We ran DFT-PBEsol on NiAuZn3 (space group P21/m) and found that its E_f is -0.2 eV per atom. We ran DFT-PBEsol on a neutral barium vacancy (VBa) in Ba2SrZn2Ga2 (space group #166) (28 atoms/cell) and found that its DOS within ~0.4 eV of EF is 0.835 states/eV per atom. When KVS2O8 (space group #148) is calculated with PBEsol0, the calculated E_gap (HOMO-LUMO) is 3.978 eV and the maximum spin magnetic moment on a single atom is 1.666 Bohr magnetons. We ran DFT-PBEsol on Mg2Zn3SSe4 (space group #160) and found that its elastic tensor component C13 is 37.16 GPa, its elastic tensor component C33 is 107.5 GPa, its elastic tensor component C44 is 15.86 GPa, its Hill-averaged Poisson ratio is 0.338, its isotropic aggregate VP is 4.516 km s⁻¹ and its S-wave velocity of the polycrystalline material is 2.235 km s⁻¹. When a neutral Au vacancy (site 3 of 3) in HfAu5 (space group C2/m) (36-atom cell, Au-rich) is calculated with DFT-HSE06 (remark: doubtful: it includes the strain energy of another functional's geometry), the E_f is 1.1 eV. When a neutral In vacancy (site 2 of 2) in CsKIn2I4 (space group P2/m) (32-atom cell, from the pure elements) is calculated with PET-OMat-S (machine-learned potential), the E_f is 0.5 eV. When a neutral magnesium antisite on the calcium site (MgCa) in Ca2MgGa3Al4 (space group #115) (supercell size: 30 atoms, reference: pure elements) is calculated with MS0 (remark: doubtful: it includes the strain energy of another functional's geometry), the E_f is 1.7 eV. When a (110)-oriented surface of TmHg (space group #221) (slab thickness = 7.8 Å) is calculated with DFT-PBEsol, the average nearest-neighbor distance is 3.138 Å, the film thickness measured between the outermost atomic centers is 5.172 Å and the shortest interatomic distance d_min is 3.106 Å.